Computed values

Task: estimate the r2SCAN meta-GGA result for a recoiling Si atom in Si (space group Fd-3m) (single 20.6 eV recoil along [0.72 1 0.27] in a 144-atom cell at 0 K, 4-fold Si coordination, launched 24° from the vector to a bonded neighbour, initial line of flight passing 1.0 Å from the Si atom 2.1 Å ahead) (remark: not checked against measurements).
Answer: potential energy over the perfect crystal's (at the trajectory's highest frame) 17.72 eV